Calculated properties

r2SCAN+rVV10 run on atomic O adsorbed on the clean InP(110) surface, coverage of 0.68 × 10¹⁴ cm⁻² finished: shortest O(adsorbate)-P(surface) bond length = 1.51 Å